Task: estimate the DFT (LDA) result for a Ge atom occupying an Al lattice site (GeAl) (next to 1 Cu and 3 Ru) in Al4CuRu (space group R-3m) (site fraction 1/16) (remark: doubtful: the average over energy may be far from the value at the Fermi level itself, and can even change the other way).
Answer: electronic DOS in a window of about ±0.4 eV centered on the Fermi energy 0.380 states/eV per atom

Task: estimate the DFT-PBE result for F substituting for N (next to 3 V and 3 Zr) in HfZrVN3 (space group P3m1) (16.7% F) (remark: doubtful).
Answer: electronic DOS in a window of about ±0.4 eV centered on the Fermi energy 0.539 states/eV per atom, net μ_spin per cell 2.92 Bohr magnetons and highest spin moment of any atom 1.383 Bohr magnetons

Task: estimate the DFT-PBE result for Ti2GeSi3 (space group P2).
Answer: electronic DOS in a window of about ±0.4 eV centered on the Fermi energy 0.363 states/eV per atom

Task: estimate the DFT (r2SCAN) result for C3Ta2Zr (space group P2/m).
Answer: electronic DOS in a window of about ±0.4 eV centered on the Fermi energy 0.286 states/eV per atom

Task: estimate the DFT (r2SCAN) result for CNTa2 (space group P3m1) (biaxially strained by -3% in the (0001) plane).
Answer: electronic DOS in a window of about ±0.4 eV centered on the Fermi energy 0.485 states/eV per atom

Task: estimate the AM05 result for Cd2Mg2SeTe3 (space group Pmmm).
Answer: electronic DOS in a window of about ±0.4 eV centered on the Fermi energy 0.165 states/eV per atom

Task: estimate the DFT-PBEsol result for a neutral Ni vacancy (VNi) in Ni4ZnZr (space group F-43m) (24-atom host supercell).
Answer: electronic DOS in a window of about ±0.4 eV centered on the Fermi energy 0.698 states/eV per atom

Q: What does DFT (r2SCAN) give for ZrTiSi2 (space group P21/m)?
A: The electronic DOS in a window of about ±0.4 eV centered on the Fermi energy is 0.349 states/eV per atom.

Q: What does LAK give for PdPt2Si4Ti (space group Pm)?
A: The electronic DOS in a window of about ±0.4 eV centered on the Fermi energy is 0.430 states/eV per atom.

Task: estimate the DFT (r2SCAN) result for a neutral N vacancy (VN) (site 2 of 2) in δ-MoN (space group P63mc) (32-atom host supercell).
Answer: electronic DOS in a window of about ±0.4 eV centered on the Fermi energy 0.387 states/eV per atom

Task: estimate the DFT-PBEsol result for AlZn (space group P-6m2) (remark: doubtful).
Answer: electronic DOS in a window of about ±0.4 eV centered on the Fermi energy 0.320 states/eV per atom

Task: estimate the DFT (LDA) result for an O atom occupying a N lattice site (ON) (next to 2 Hf and 4 Ti) in HfN4Ti3 (space group C2/m) (25% O-doped).
Answer: electronic DOS in a window of about ±0.4 eV centered on the Fermi energy 0.395 states/eV per atom

Task: estimate the PBE+D3(BJ) result for a S atom occupying a Se lattice site (SSe) in krutaite (CuSe2) (12.5% S-doped).
Answer: electronic DOS in a window of about ±0.4 eV centered on the Fermi energy 0.581 states/eV per atom

Task: estimate the DFT-PBE result for Mo2N2RuTi (space group Imm2).
Answer: electronic DOS in a window of about ±0.4 eV centered on the Fermi energy 0.570 states/eV per atom

Task: estimate the DFT-PBEsol result for a neutral Ge vacancy (VGe) in GeSiTi2 (space group Pmmm) (32-atom host supercell).
Answer: electronic DOS in a window of about ±0.4 eV centered on the Fermi energy 0.716 states/eV per atom

Task: estimate the DFT-PBEsol result for a Si atom occupying an Al lattice site (SiAl) in Al2Ta3W3 (space group R32) (25% Si-doped) (remark: doubtful).
Answer: electronic DOS in a window of about ±0.4 eV centered on the Fermi energy 0.606 states/eV per atom